Computed values

Calculations on a neutral P-on-Ga antisite (site 1 of 2) in InGa2AlP4 [Amm2] (32-atom cell, from the pure elements) with MACE-MPA-0 (machine-learned potential) yield an E_f of 2.11 eV.

Calculations on the point defect Bi_{Cu} (q = 0) in orthorhombic AgCuBiO4 [Imma] (28-site supercell, all Δμ = 0 relative to the elemental phases) with GAM (remark: doubtful: it includes the strain energy of another functional's geometry) yield an E_f of 0.06 eV.

Calculations on a neutral O interstitial in Ba2ZnN2 [I4/mmm] (25-atom cell, from the pure elements) with DFT (LDA) (remark: doubtful: it includes the strain energy of another functional's geometry) yield an E_f of -2.13 eV.

Calculations on the point defect V_{H} (q = 0) in rhombohedral YC3O6H3 [R3m] (26-site supercell, all Δμ = 0 relative to the elemental phases) with hybrid DFT (HSE06) yield an E_f of 2.05 eV.